Computed values

We ran PBE0@PBE on La2YAl3O9 in P-3m1 (+1.6% uniaxial strain along [11-20]) and found that its calculated band gap is 5.52 eV. We ran SevenNet-0 (machine-learned potential) on Pb2ZrTiO6 in Pmm2 (-1.5% uniaxial strain along [010]) and found that its elastic strain energy is 1.205 meV atom⁻¹ and its tension-positive uniaxial stress is -1.721 GPa.